Calculated properties

1. La12Si5Bi (space group Immm): DFT-r2SCAN (remark: metallic, and in good metals electrons carry most of the heat) B/G 2.17, speed of sound (longitudinal) 3.49 km s⁻¹, vt 1.87 km s⁻¹, average speed of sound 2.09 km s⁻¹, Debye temperature (ΘD) 198 K, theoretical minimum κL 0.41 W/m·K